orthorhombic Mo9W2Nb (Immm, no. 71), +0.75% (010) biaxial strain | r2SCAN | density of states within about 0.4 eV of the Fermi level: 0.538 states/eV per atom | energy relative to the unstrained cell: 2.450 meV/atom | mean in-plane stress, positive in tension: 3.308 GPa
orthorhombic In3Cu6Nb2Ta (Cmmm, no. 65) | PBEsol | density of states within about 0.4 eV of the Fermi level: 0.485 states/eV per atom | shear modulus (Hill average): 57.84 GPa | Young's modulus (Hill average): 152.8 GPa | Poisson's ratio (Hill average): 0.321 | longitudinal speed of sound in a polycrystal: 4.713 km/s | transverse speed of sound in a polycrystal: 2.419 km/s
rhombohedral Ge3C4 (R3m, no. 160) | PBEsol | density of states within about 0.4 eV of the Fermi level: 0.125 states/eV per atom
orthorhombic Al9TaTi2 (Fmmm, no. 69) | BEEF-vdW | density of states within about 0.4 eV of the Fermi level: 0.361 states/eV per atom
trigonal ordered Sn0.5Ge0.5Pb2 (P3m1, no. 156) | r2SCAN | density of states within about 0.4 eV of the Fermi level: 0.242 states/eV per atom | shear modulus (Hill average): 11.56 GPa | Young's modulus (Hill average): 31.21 GPa | elastic constant C11: 51.04 GPa | elastic constant C12: 23.08 GPa | elastic constant C13: 27.29 GPa
orthorhombic Pd5NiHf3Mg3 (Cmm2, no. 35), at 8 GPa | r2SCAN | density of states within about 0.4 eV of the Fermi level: 0.543 states/eV per atom
K2AuBr3Cl (Amm2) | PBEsol | density of states within about 0.4 eV of the Fermi level: 0.294 states/eV per atom | shear modulus (Hill average): 6.83 GPa | Young's modulus (Hill average): 17.42 GPa | highest zone-centre vibration of the computed cell: 240.0 cm⁻¹ | Poisson's ratio (Hill average): 0.275 | longitudinal speed of sound in a polycrystal: 2.324 km/s
trigonal Pt4HfSe9Te (P3m1, no. 156) | GFN1-xTB (tight binding) (remark: doubtful: it relaxed to a cell whose proportions differ from the given one's by over 8%) | density of states within about 0.4 eV of the Fermi level: 0.615 states/eV per atom
trigonal Al2Ta3Ti3C4 (P-3m1, no. 164) | r2SCAN | density of states within about 0.4 eV of the Fermi level: 0.291 states/eV per atom
orthorhombic ordered YCoSi0.5Ge0.5 (Imma, no. 74) | r²SCAN+rVV10 | density of states within about 0.4 eV of the Fermi level: 0.764 states/eV per atom
Ta2NbV3AsP5 (Cm) | LDA | density of states within about 0.4 eV of the Fermi level: 0.367 states/eV per atom
monoclinic PtZrSe2Te2 (Cm, no. 8) | vdW-DF-cx | density of states within about 0.4 eV of the Fermi level: 0.269 states/eV per atom